Calculated properties

compound	symmetry	theory	result
Ca₆Cu₂Ag	#71	r²SCAN	plasma energy 2.52 eV; rms electron group velocity at E_F 3.09 ×10⁵ m/s; λ × ρ_0 26.2 ×10⁻¹⁶ Ω m²; plasma frequency along the direction where it is lowest 2.40 eV; plasma frequency along the direction where it is highest 2.62 eV; resistivity scaling figure of merit ρλ for the best axis 24.4 ×10⁻¹⁶ Ω m²
Mg2Au8Zn	Immm	r²SCAN	plasma energy 6.06 eV; rms electron group velocity at E_F 10.1 ×10⁵ m/s; λ × ρ_0 14.5 ×10⁻¹⁶ Ω m²; plasma frequency along the direction where it is lowest 5.16 eV; plasma frequency along the direction where it is highest 6.80 eV; resistivity scaling figure of merit ρλ for the best axis 12.0 ×10⁻¹⁶ Ω m²
Ag₃AuSe₃	#2	r²SCAN	plasma energy 2.11 eV; rms electron group velocity at E_F 2.95 ×10⁵ m/s; λ × ρ_0 35.6 ×10⁻¹⁶ Ω m²; plasma frequency along the direction where it is lowest 0.95 eV; plasma frequency along the direction where it is highest 3.25 eV; resistivity scaling figure of merit ρλ for the best axis 16.1 ×10⁻¹⁶ Ω m²
Mg₂IrIn₃	#194	r²SCAN	plasma energy 4.87 eV; rms electron group velocity at E_F 7.01 ×10⁵ m/s; λ × ρ_0 15.3 ×10⁻¹⁶ Ω m²; plasma frequency along the direction where it is lowest 4.80 eV; plasma frequency along the direction where it is highest 5.01 eV; resistivity scaling figure of merit ρλ for the best axis 14.8 ×10⁻¹⁶ Ω m²
Ag3MnF8	C222	r2SCAN+U	plasma energy 0.65 eV; rms electron group velocity at E_F 0.68 ×10⁵ m/s; λ × ρ_0 111 ×10⁻¹⁶ Ω m²; plasma frequency along the direction where it is lowest 0.26 eV; plasma frequency along the direction where it is highest 0.82 eV; resistivity scaling figure of merit ρλ for the best axis 74.8 ×10⁻¹⁶ Ω m²
MgTa2Pt9	P4/mmm	r²SCAN	plasma energy 2.03 eV; rms electron group velocity at E_F 5.90 ×10⁵ m/s; λ × ρ_0 79.4 ×10⁻¹⁶ Ω m²; plasma frequency along the direction where it is lowest 2.01 eV; plasma frequency along the direction where it is highest 2.08 eV; resistivity scaling figure of merit ρλ for the best axis 69.1 ×10⁻¹⁶ Ω m²
Hf₃AsP₂	#194	r²SCAN	plasma energy 4.18 eV; rms electron group velocity at E_F 5.67 ×10⁵ m/s; λ × ρ_0 16.5 ×10⁻¹⁶ Ω m²; plasma frequency along the direction where it is lowest 4.07 eV; plasma frequency along the direction where it is highest 4.40 eV; resistivity scaling figure of merit ρλ for the best axis 15.0 ×10⁻¹⁶ Ω m²
Ca2Ge2Sb	P4/mbm	r2SCAN+rVV10	plasma energy 3.88 eV; rms electron group velocity at E_F 8.19 ×10⁵ m/s; λ × ρ_0 28.2 ×10⁻¹⁶ Ω m²; plasma frequency along the direction where it is lowest 3.72 eV; plasma frequency along the direction where it is highest 4.18 eV; resistivity scaling figure of merit ρλ for the best axis 20.6 ×10⁻¹⁶ Ω m²
NiAgAu	#129	r²SCAN	plasma energy 6.52 eV; rms electron group velocity at E_F 6.15 ×10⁵ m/s; λ × ρ_0 10.0 ×10⁻¹⁶ Ω m²; plasma frequency along the direction where it is lowest 6.48 eV; plasma frequency along the direction where it is highest 6.54 eV; resistivity scaling figure of merit ρλ for the best axis 9.76 ×10⁻¹⁶ Ω m²
Ba4Pt2Br	R-3m	r2SCAN+rVV10	plasma energy 2.37 eV; rms electron group velocity at E_F 4.30 ×10⁵ m/s; λ × ρ_0 38.7 ×10⁻¹⁶ Ω m²; plasma frequency along the direction where it is lowest 1.10 eV; plasma frequency along the direction where it is highest 2.79 eV; resistivity scaling figure of merit ρλ for the best axis 28.5 ×10⁻¹⁶ Ω m²
ScInSn	#63	r²SCAN	plasma energy 4.72 eV; rms electron group velocity at E_F 5.96 ×10⁵ m/s; λ × ρ_0 15.2 ×10⁻¹⁶ Ω m²; plasma frequency along the direction where it is lowest 3.97 eV; plasma frequency along the direction where it is highest 5.95 eV; resistivity scaling figure of merit ρλ for the best axis 10.5 ×10⁻¹⁶ Ω m²
Fe₂B	#70	r²SCAN	plasma energy 3.70 eV; rms electron group velocity at E_F 2.96 ×10⁵ m/s; λ × ρ_0 13.1 ×10⁻¹⁶ Ω m²; plasma frequency along the direction where it is lowest 3.37 eV; plasma frequency along the direction where it is highest 3.91 eV; resistivity scaling figure of merit ρλ for the best axis 11.5 ×10⁻¹⁶ Ω m²
Sr₂Au₄Zn₃Ga	#115	r²SCAN	plasma energy 4.64 eV; rms electron group velocity at E_F 6.71 ×10⁵ m/s; λ × ρ_0 16.3 ×10⁻¹⁶ Ω m²; plasma frequency along the direction where it is lowest 3.47 eV; plasma frequency along the direction where it is highest 5.12 eV; resistivity scaling figure of merit ρλ for the best axis 13.1 ×10⁻¹⁶ Ω m²
MgZn	Pm-3m	r²SCAN	plasma energy 9.15 eV; rms electron group velocity at E_F 13.9 ×10⁵ m/s; λ × ρ_0 8.32 ×10⁻¹⁶ Ω m²
SrMgAu₂Si₂	#164	r²SCAN	plasma energy 4.66 eV; rms electron group velocity at E_F 7.00 ×10⁵ m/s; λ × ρ_0 16.6 ×10⁻¹⁶ Ω m²; plasma frequency along the direction where it is lowest 3.99 eV; plasma frequency along the direction where it is highest 4.96 eV; resistivity scaling figure of merit ρλ for the best axis 15.4 ×10⁻¹⁶ Ω m²
Ag6Ga2Al	P-1	r²SCAN	plasma energy 6.82 eV; rms electron group velocity at E_F 10.8 ×10⁵ m/s; λ × ρ_0 12.0 ×10⁻¹⁶ Ω m²; plasma frequency along the direction where it is lowest 6.10 eV; plasma frequency along the direction where it is highest 7.26 eV; resistivity scaling figure of merit ρλ for the best axis 10.7 ×10⁻¹⁶ Ω m²
Ti₄CoC₂	#63	r²SCAN	plasma energy 2.49 eV; rms electron group velocity at E_F 2.77 ×10⁵ m/s; λ × ρ_0 23.8 ×10⁻¹⁶ Ω m²; plasma frequency along the direction where it is lowest 1.67 eV; plasma frequency along the direction where it is highest 3.55 eV; resistivity scaling figure of merit ρλ for the best axis 12.7 ×10⁻¹⁶ Ω m²
Mg₂Ag₂Zn₃	#12	r²SCAN	plasma energy 7.20 eV; rms electron group velocity at E_F 11.2 ×10⁵ m/s; λ × ρ_0 11.2 ×10⁻¹⁶ Ω m²; plasma frequency along the direction where it is lowest 6.29 eV; plasma frequency along the direction where it is highest 7.92 eV; resistivity scaling figure of merit ρλ for the best axis 9.76 ×10⁻¹⁶ Ω m²
ScPd₄Ga₂Al	#166	r²SCAN	plasma energy 5.88 eV; rms electron group velocity at E_F 7.22 ×10⁵ m/s; λ × ρ_0 10.5 ×10⁻¹⁶ Ω m²; plasma frequency along the direction where it is lowest 5.39 eV; plasma frequency along the direction where it is highest 6.10 eV; resistivity scaling figure of merit ρλ for the best axis 9.84 ×10⁻¹⁶ Ω m²
Fe2CoCuN	P4/mmm	r²SCAN	plasma energy 3.55 eV; rms electron group velocity at E_F 2.60 ×10⁵ m/s; λ × ρ_0 12.7 ×10⁻¹⁶ Ω m²; plasma frequency along the direction where it is lowest 3.28 eV; plasma frequency along the direction where it is highest 3.68 eV; resistivity scaling figure of merit ρλ for the best axis 11.6 ×10⁻¹⁶ Ω m²
Y6SnSb5	C2/m	r2SCAN+rVV10	plasma energy 2.79 eV; rms electron group velocity at E_F 5.87 ×10⁵ m/s; λ × ρ_0 39.9 ×10⁻¹⁶ Ω m²; plasma frequency along the direction where it is lowest 2.76 eV; plasma frequency along the direction where it is highest 2.84 eV; resistivity scaling figure of merit ρλ for the best axis 39.1 ×10⁻¹⁶ Ω m²
Y₇SiS₅	#63	r²SCAN	plasma energy 2.40 eV; rms electron group velocity at E_F 3.19 ×10⁵ m/s; λ × ρ_0 29.4 ×10⁻¹⁶ Ω m²; plasma frequency along the direction where it is lowest 2.00 eV; plasma frequency along the direction where it is highest 2.64 eV; resistivity scaling figure of merit ρλ for the best axis 26.3 ×10⁻¹⁶ Ω m²
InGa₂SnS₆	#15	r²SCAN	plasma energy 1.24 eV; rms electron group velocity at E_F 2.48 ×10⁵ m/s; λ × ρ_0 84.6 ×10⁻¹⁶ Ω m²; plasma frequency along the direction where it is lowest 0.58 eV; plasma frequency along the direction where it is highest 1.83 eV; resistivity scaling figure of merit ρλ for the best axis 40.4 ×10⁻¹⁶ Ω m²
PaSe₅	#63	r2SCAN+rVV10	plasma energy 2.01 eV; rms electron group velocity at E_F 6.77 ×10⁵ m/s; λ × ρ_0 84.6 ×10⁻¹⁶ Ω m²; plasma frequency along the direction where it is lowest 0.12 eV; plasma frequency along the direction where it is highest 3.46 eV; resistivity scaling figure of merit ρλ for the best axis 28.4 ×10⁻¹⁶ Ω m²